First-principles data

We ran DFT-r2SCAN on S at the Σ7 (321)[-111] symmetric tilt grain boundary in bcc Mo (most stable interstitial site, one solute atom per 0.93 nm²) (remark: this method missed its lab check) and found that its segregation energy from a substitutional site in bulk Mo (negative if bound) is -2.47 eV.